First-principles data

bilayer MoSSe along the AbA BcB → AbA CaC sliding path (bottom layer Se-Mo-S, top layer S-Mo-Se, read upward), under -2% biaxial strain, stacking listed bottom to top, anions in uppercase by r2SCAN+rVV10 (remark: not checked against measurements) -> Frenkel-Kontorova shear soliton energy 0.964 eV/nm, tensile domain wall energy (Frenkel-Kontorova model) 1.553 eV/nm, domain wall width w_tensile (FK model) 6.88 nm